## Mg2SnS3 in P-3m1, (10-10) surface, 9.8 Å film
r2SCAN+D3(BJ) results
γ_surf: 0.87 J m-2

## (010) TaFeP surface in Pnma, No. 62, film 5.3 angstroms in thickness
MACE-MPA-0 (machine-learned potential) results
γ_surf: 2.52 J m-2

## (010) BiSb₃S₂Te₄ surface in Cm, No. 8, film 6.3 angstroms in thickness
DFT-LDA results
remark: doubtful: the cells may differ in a second way, such as a distortion that only some of them made, so their differences needn't come from the stated change
γ_surf: 0.52 J m-2

## (110) Zn₃SO₂ surface in Cmc2₁, No. 36, film 15.3 angstroms in thickness
r2SCAN meta-GGA results
γ_surf: 0.72 J m-2